First-principles data

crystal  symmetry  system  functional  remark  pressure derivative of the migration enthalpy, ∂Hm/∂p, for hops along c [Å3]  Vineyard attempt frequency along c [THz]  absolute value of the imaginary vibrational frequency at the transition state for the jump along the c axis [THz]
Pt2Si  I4/mmm  interstitial Si  r2SCAN  not checked against measurements; a lower path may exist  6.4  1.2  3.6